crystal & symmetry & case & functional & result \\
\hline
Hf2Se3 & C2/m & on the lattice of Hf2S3 & PBEsol & density of states within about 0.2 eV of the Fermi level 0.384 states/eV per atom; shear modulus (Hill average) 65.19 GPa; Young's modulus (Hill average) 168.3 GPa; Poisson's ratio (Hill average) 0.291; longitudinal speed of sound in a polycrystal 4.619 km/s; transverse speed of sound in a polycrystal 2.509 km/s \\
rhombohedral AgInSn & R3m, rhombohedral & - & r2SCAN+rVV10 & density of states within about 0.2 eV of the Fermi level 0.412 states/eV per atom; mean Fermi velocity 10.85 10⁵ m/s \\
cubic Ni8N & Fm-3m, cubic & +0.5% [001] uniaxial strain & LAK & density of states within about 0.2 eV of the Fermi level 0.983 states/eV per atom; spin polarisation near the Fermi level -72.72 %; largest spin moment on one atom 0.851 μB \\
orthorhombic EuCoRh4P2 & Immm, orthorhombic & - & PBEsol & density of states within about 0.2 eV of the Fermi level 1.208 states/eV per atom; spin polarisation near the Fermi level 51.40 %; largest spin moment on one atom 6.588 μB \\
Pd2CuGa & P4/mmm & -1.6% biaxial strain in the (001) plane & PBEsol+SOC & density of states within about 0.2 eV of the Fermi level 0.192 states/eV per atom \\
tetragonal Sc2Ir3PdSi4 & P-4m2, tetragonal & at the lattice parameters of La2Ir3PdSi4 & LDA+U+SOC & density of states within about 0.2 eV of the Fermi level 0.576 states/eV per atom \\
TaRu2Co & Pmm2 & - & HSE06 & density of states within about 0.2 eV of the Fermi level 0.697 states/eV per atom \\
tetragonal Co2ZrSi2 & I4/mmm, tetragonal & -1% [100] uniaxial strain & TPSS & density of states within about 0.2 eV of the Fermi level 0.480 states/eV per atom \\
Nb2Zr2CN3 & R-3m & - & LAK & density of states within about 0.2 eV of the Fermi level 0.347 states/eV per atom \\
monoclinic Zr2Nb2B3 & C2/m, monoclinic & - & PBEsol & density of states within about 0.2 eV of the Fermi level 0.540 states/eV per atom; shear modulus (Hill average) 94.93 GPa; Young's modulus (Hill average) 237.9 GPa; Poisson's ratio (Hill average) 0.253; longitudinal speed of sound in a polycrystal 6.669 km/s; transverse speed of sound in a polycrystal 3.836 km/s \\
beta-Cr2N & P-31m, trigonal & - & WC & density of states within about 0.2 eV of the Fermi level 1.036 states/eV per atom \\
trigonal Ti2TaV3C4 & P-3m1, trigonal & P = 8 GPa & PBEsol & density of states within about 0.2 eV of the Fermi level 0.538 states/eV per atom; spin polarisation near the Fermi level 3.70 %; largest spin moment on one atom 0.449 μB \\